Calculated properties

According to r2SCAN, the neutral point defect V_Sb in tetragonal Pd₂BaSb₂ (I4/mmm) has a change of the net moment by a vacancy of 0.00 μB. At the r2SCAN level, a neutral Fe vacancy in MnFePd6 (P4/mmm) shows a change of the net moment by a vacancy of -3.21 μB. At the r2SCAN level, a neutral Sn vacancy in KRhSn (P4/nmm) shows a change of the net moment by a vacancy of 0.00 μB. At the r²SCAN+rVV10 level, the neutral point defect V_In in rhombohedral InGeSe (R3̄m) shows a change of the net moment by a vacancy of 0.00 μB. At the r2SCAN level, the neutral point defect V_Mn in tetragonal AlMnPt₂ (I4/mmm) shows a change of the net moment by a vacancy of -4.29 μB. At the r2SCAN level, a neutral O vacancy in MgIn3Ru4O16 (P2) shows a change of the net moment by a vacancy of 0.28 μB. At the r2SCAN level, the neutral point defect V_S in tetragonal MgAg₂GeS₄ (I4̄) shows a change of the net moment by a vacancy of 0.00 μB. At the r2SCAN level, the neutral point defect V_Cu in tetragonal AgCuY₂ (P4/mmm) shows a change of the net moment by a vacancy of 0.00 μB.